First-principles data

formula	case	functional	remark	mean ICOHP per O-Nb bond, added O with 1 Nb neighbors [eV]	mean O-Nb bond order (ICOBI) for added O bonded to 1 Nb
initially bare NbN(100), after replacing 5.2 N per nm² by O	0.78 nm² cell	r2SCAN+rVV10	from a provisional projection; the slab may be too thin	-12.29	2.07